Computed values

Compound, Case, Method, Remark, "Energy of molecular adsorption, with negative values meaning bound [eV]"
bare W(110) surface, "pyridine adsorbed, 1.13 nm² supercell", r2SCAN+rVV10, -, -3.34
non-crystalline SiO2 with 4.1 surface OH groups per square nanometer, "RuO4 adsorbed on a full inhibitor layer of octylphosphonic acid (bound by OctPO3H2 + OH* → PC8H18O3* + H2O; 4.1 per nm²), 1.45 nm² supercell", r2SCAN+rVV10, not checked against measurements; one patch of a glass that a learned potential made; the slab has a lower form, -0.60
bare TiN(100) surface, "SiH2I2 adsorbed on a full inhibitor layer of aniline (bound by aniline → C6H6N* + ½ H2; 4.5 per nm²), less one molecule per cell,, 1.78 nm² supercell", r2SCAN+rVV10, not checked against measurements, -0.77
amorphous HfO2 with 6.7 OH per nm², "(cyclopentadienyl)tris(dimethylamido)hafnium adsorbed on a full inhibitor layer of iodoethane (bound by EtI → C2H5* + I*; 1.7 per nm²), less one molecule per cell,, 1.19 nm² cell", HSE06-D3(BJ)//r2SCAN+rVV10, not checked against measurements; one patch of a glass that a learned potential made, -1.62